[r2SCAN] V4MnRu (Cmmm): mean atoms-in-molecules (AIM) charge on V = 0.52 e, mean atoms-in-molecules (AIM) charge on Mn = -0.50 e, mean atoms-in-molecules (AIM) charge on Ru = -1.57 e
[r²SCAN+rVV10] dicesium disulfide (Immm, #71): mean atoms-in-molecules (AIM) charge on Cs = 0.79 e, mean atoms-in-molecules (AIM) charge on S = -0.79 e
[r2SCAN] Y3Pd7Ag2 intermetallic (R-3m, #166): mean atoms-in-molecules (AIM) charge on Y = 1.74 e, mean atoms-in-molecules (AIM) charge on Pd = -0.66 e, mean atoms-in-molecules (AIM) charge on Ag = -0.29 e
[r2SCAN] C1 La1 O1 (C2/m, #12): mean atoms-in-molecules (AIM) charge on La = 2.10 e, mean atoms-in-molecules (AIM) charge on C = -0.74 e, mean atoms-in-molecules (AIM) charge on O = -1.36 e
[r²SCAN+rVV10] C18H16BrNO4 (P21, #4): mean atoms-in-molecules (AIM) charge on C = 0.25 e, mean atoms-in-molecules (AIM) charge on H = 0.11 e, mean atoms-in-molecules (AIM) charge on O = -1.20 e, mean atoms-in-molecules (AIM) charge on N = -1.30 e, mean atoms-in-molecules (AIM) charge on Br = -0.06 e
[r2SCAN] Ba2CeRuO6 (barium cerium ruthenium oxide) (Fm-3m, #225): mean atoms-in-molecules (AIM) charge on Ba = 1.59 e, mean atoms-in-molecules (AIM) charge on Ce = 2.25 e, mean atoms-in-molecules (AIM) charge on Ru = 1.90 e, mean atoms-in-molecules (AIM) charge on O = -1.22 e
[r2SCAN] Sr2MgZrS5 (Cmc21): mean atoms-in-molecules (AIM) charge on Sr = 1.55 e, mean atoms-in-molecules (AIM) charge on Mg = 1.68 e, mean atoms-in-molecules (AIM) charge on Zr = 2.22 e, mean atoms-in-molecules (AIM) charge on S = -1.40 e
[r2SCAN] TlPt2Se3 (P-3m1): mean atoms-in-molecules (AIM) charge on Tl = 0.57 e, mean atoms-in-molecules (AIM) charge on Pt = -0.01 e, mean atoms-in-molecules (AIM) charge on Se = -0.19 e
[r2SCAN] Sr2TmNbO6 (Imm2): mean atoms-in-molecules (AIM) charge on Sr = 1.65 e, mean atoms-in-molecules (AIM) charge on Tm = 2.16 e, mean atoms-in-molecules (AIM) charge on Nb = 2.88 e, mean atoms-in-molecules (AIM) charge on O = -1.39 e
[r2SCAN] BaCuZnF7 (barium copper zinc fluoride) (P21/c, #14): mean atoms-in-molecules (AIM) charge on Ba = 1.77 e, mean atoms-in-molecules (AIM) charge on Cu = 1.75 e, mean atoms-in-molecules (AIM) charge on Zn = 1.53 e, mean atoms-in-molecules (AIM) charge on F = -0.72 e
[r2SCAN] Ca2Ir2Pt (Immm): mean atoms-in-molecules (AIM) charge on Ca = 1.40 e, mean atoms-in-molecules (AIM) charge on Ir = -0.93 e, mean atoms-in-molecules (AIM) charge on Pt = -0.94 e
[r2SCAN] ZrNb2Ga intermetallic (Cmcm, #63): mean atoms-in-molecules (AIM) charge on Zr = 1.30 e, mean atoms-in-molecules (AIM) charge on Nb = 0.10 e, mean atoms-in-molecules (AIM) charge on Ga = -1.50 e
[r2SCAN] VRh4Ga3 intermetallic (P4/mmm, #123): mean atoms-in-molecules (AIM) charge on V = 1.16 e, mean atoms-in-molecules (AIM) charge on Rh = -0.74 e, mean atoms-in-molecules (AIM) charge on Ga = 0.60 e
[r2SCAN] Ac2MgH8 (actinium magnesium hydride) (Imm2, #44): mean atoms-in-molecules (AIM) charge on Ac = 1.99 e, mean atoms-in-molecules (AIM) charge on Mg = 1.69 e, mean atoms-in-molecules (AIM) charge on H = -0.71 e
[r2SCAN] Eu1 Ge1 Li2 S4 (I-42m, #121): mean atoms-in-molecules (AIM) charge on Li = 0.89 e, mean atoms-in-molecules (AIM) charge on Eu = 1.54 e, mean atoms-in-molecules (AIM) charge on Ge = 1.44 e, mean atoms-in-molecules (AIM) charge on S = -1.19 e
[r2SCAN] Mg2Rh3As (magnesium rhodium arsenide) (R-3m, #166): mean atoms-in-molecules (AIM) charge on Mg = 1.60 e, mean atoms-in-molecules (AIM) charge on Rh = -0.99 e, mean atoms-in-molecules (AIM) charge on As = -0.23 e
[r2SCAN] LiY3Rh2 intermetallic (P-3m1, #164): mean atoms-in-molecules (AIM) charge on Li = 0.81 e, mean atoms-in-molecules (AIM) charge on Y = 1.43 e, mean atoms-in-molecules (AIM) charge on Rh = -2.55 e
[r²SCAN+rVV10] RbTlAgCl3 (rubidium thallium silver chloride) (P21/m, #11): mean atoms-in-molecules (AIM) charge on Rb = 0.86 e, mean atoms-in-molecules (AIM) charge on Tl = 0.73 e, mean atoms-in-molecules (AIM) charge on Ag = 0.52 e, mean atoms-in-molecules (AIM) charge on Cl = -0.70 e
[r2SCAN] Li3Mg2US6 (lithium magnesium uranium sulfide) (C2/m, #12): mean atoms-in-molecules (AIM) charge on Li = 0.91 e, mean atoms-in-molecules (AIM) charge on Mg = 1.71 e, mean atoms-in-molecules (AIM) charge on U = 2.19 e, mean atoms-in-molecules (AIM) charge on S = -1.39 e
[r²SCAN+rVV10] Tl2IBr (P4/mmm): mean atoms-in-molecules (AIM) charge on Tl = 0.63 e, mean atoms-in-molecules (AIM) charge on I = -0.57 e, mean atoms-in-molecules (AIM) charge on Br = -0.69 e
[r2SCAN] Ca3Cu2Au9 intermetallic (Immm, #71): mean atoms-in-molecules (AIM) charge on Ca = 1.49 e, mean atoms-in-molecules (AIM) charge on Cu = 0.23 e, mean atoms-in-molecules (AIM) charge on Au = -0.55 e
[r²SCAN+U] Li5Ti2V5O12 (P1): mean atoms-in-molecules (AIM) charge on Li = 0.90 e, mean atoms-in-molecules (AIM) charge on Ti = 2.25 e, mean atoms-in-molecules (AIM) charge on V = 1.62 e, mean atoms-in-molecules (AIM) charge on O = -1.43 e
[r2SCAN] LaYAu4 intermetallic (C2/m, #12): mean atoms-in-molecules (AIM) charge on La = 1.65 e, mean atoms-in-molecules (AIM) charge on Y = 1.82 e, mean atoms-in-molecules (AIM) charge on Au = -0.87 e
[r²SCAN+U] Na3Cr(BO3)(PO4) (P21/m): mean atoms-in-molecules (AIM) charge on Na = 0.89 e, mean atoms-in-molecules (AIM) charge on Cr = 1.91 e, mean atoms-in-molecules (AIM) charge on B = 2.39 e, mean atoms-in-molecules (AIM) charge on P = 3.88 e, mean atoms-in-molecules (AIM) charge on O = -1.55 e
[r2SCAN] La3Ir2Ge4 (C2/m): mean atoms-in-molecules (AIM) charge on La = 1.46 e, mean atoms-in-molecules (AIM) charge on Ir = -1.14 e, mean atoms-in-molecules (AIM) charge on Ge = -0.52 e
[r2SCAN] Y6IrIn2 intermetallic (Amm2, #38): mean atoms-in-molecules (AIM) charge on Y = 1.31 e, mean atoms-in-molecules (AIM) charge on Ir = -3.36 e, mean atoms-in-molecules (AIM) charge on In = -2.26 e
[r2SCAN] Sr2PdSn8 intermetallic (P4/mmm, #123): mean atoms-in-molecules (AIM) charge on Sr = 1.30 e, mean atoms-in-molecules (AIM) charge on Pd = -0.71 e, mean atoms-in-molecules (AIM) charge on Sn = -0.24 e
[r2SCAN] Sc5Ni2Ir (I4/mcm): mean atoms-in-molecules (AIM) charge on Sc = 1.43 e, mean atoms-in-molecules (AIM) charge on Ni = -1.85 e, mean atoms-in-molecules (AIM) charge on Ir = -3.44 e
[r2SCAN] Dy2O2(SO4) (C2/c): mean atoms-in-molecules (AIM) charge on Dy = 2.23 e, mean atoms-in-molecules (AIM) charge on S = 4.10 e, mean atoms-in-molecules (AIM) charge on O = -1.43 e
[r2SCAN] LaRhBi (Pnma): mean atoms-in-molecules (AIM) charge on La = 1.46 e, mean atoms-in-molecules (AIM) charge on Rh = -1.00 e, mean atoms-in-molecules (AIM) charge on Bi = -0.45 e
[r²SCAN+rVV10] CsNaSr2Cl6 (R3): mean atoms-in-molecules (AIM) charge on Cs = 0.87 e, mean atoms-in-molecules (AIM) charge on Na = 0.90 e, mean atoms-in-molecules (AIM) charge on Sr = 1.63 e, mean atoms-in-molecules (AIM) charge on Cl = -0.84 e
[r2SCAN] AgSn (P63/mmc): mean atoms-in-molecules (AIM) charge on Ag = -0.32 e, mean atoms-in-molecules (AIM) charge on Sn = 0.32 e